Simulation summary

At the r²SCAN level, Mo on the W site in W$_3$NbCN$_3$ [P$\bar{6}$m2, no. 187] (substitution level 1/9) shows a DOS near E$_F$ (about ±0.4 eV) of 0.340 states/eV per atom. According to HSE, the (110) surface of NiCo$_2$Rb$_2$S$_4$ [Fmmm, no. 69] (7.3 Å slab) has an ionisation energy of 4.23 eV. At the r2SCAN+rVV10 level, CdPb$_3$S$_2$Se$_2$ [R$\bar{3}$m, no. 166] shows a formation energy per atom of -0.69 eV atom⁻¹. According to rVV10, S on the I site (site 1 of 2) in NbBr$_2$I$_2$ [Immm, no. 71] (substitution level 1/16) has a theoretical largest gap near E$_F$ of 0.426 eV and a theoretical E$_{LUMO}$ − E$_{HOMO}$ of 0.426 eV. At the HSE level, the (100) surface of La4RuIr [Cmmm] (4.7 Å film) (remark: doubtful: it includes the strain energy of another functional's geometry) shows a surface energy of 0.80 J/m2. At the PBEsol+DMFT level, the (010) surface of Sc2MnFeCGe2 [Cm] (3.7 Å film) shows a highest long-lived on-site d-electron moment in the paramagnetic (PM) phase of 1.878 Bohr magnetons and a largest instantaneous d-shell magnetic moment of 2.574 Bohr magnetons. According to r²SCAN, Ge on the vanadium site in scheelite-type yttrium orthovanadate [I4$_1$/a, no. 88] (substitution level 1/4) has a cell length a of 5.035 Å, a length of lattice vector c of 11.19 Å, an average distance from the dopant site to its 4 nearest neighbors of 1.766 Å and a ΔV/V (per-atom volumes) of 0.164 %. At the rSCAN level, Pb3STeSe [No. 5] shows a theoretical bandgap of 0.60 eV. According to AM05, Ta on the Te site in a sheet of TeSe$_2$ (substitution level 1/16) (remark: doubtful: it includes the strain energy of another functional's geometry) has an energy of substitution of -1.99 eV. At the HSEsol level, the (110) surface of RaF2 [Fm-3m] (9.0 Å film) shows an ionisation energy of 7.65 eV. At the HSE level, LaRh3 [C2/m] shows a DOS near E$_F$ (about ±0.4 eV) of 0.653 states/eV per atom. At the LDA level, P substituting for As (next to 3 As, 2 Mo and 1 V) in VMoAs4 [Cm] (1 in 24) shows a DOS near E$_F$ (about ±0.4 eV) of 0.459 states/eV per atom.